Within DFT (r2SCAN), monoclinic IrCuAl<sub>4</sub> [C2/m, No. 12] is found to have a calculated density of 7.164 g/cm^3, an average nearest-neighbour interatomic distance of 2.608 Å, a cell parameter a of 8.514 Å, a cell parameter along the b axis of 3.644 Å, a length of lattice vector c of 5.771 Å and a conventional unit-cell parameter β of 109.7 degrees. Ta2NbCN2 [Cm] was studied in DFT (r2SCAN), where its calculated density equals 12.44 g/cm^3, its average nearest-neighbour interatomic distance equals 2.216 Å, its cell parameter a equals 5.955 Å, its cell parameter along the b axis equals 5.735 Å, its length of lattice vector c equals 7.875 Å and its conventional unit-cell parameter β equals 100.8 degrees.